We ran HSE06 hybrid DFT on Pb₅SrTe₆ in C2/m (lattice fixed to that of SrCa₅Te₆) and found that its mean nearest-neighbour distance is 3.200 angstrom and its mean Pb-site bond distance (CN = 6) is 3.210 angstrom.

When Gd₃RhZn₂ in P4/mmm is calculated with r2SCAN meta-GGA, the bulk modulus is 73 GPa.

We ran DFT (PBEsol) on AlC₂InNb₄ in P6̄m2 and found that its theoretical energy gap is 0.0 eV.

When AlAs₂Ga₃Sb₂ in P3m1 (-3% (112̄0) biaxial strain, out-of-plane dimension fixed) is calculated with r2SCAN meta-GGA, the lowest zone-centre optic mode frequency (negative when imaginary) is 33.56 1/cm.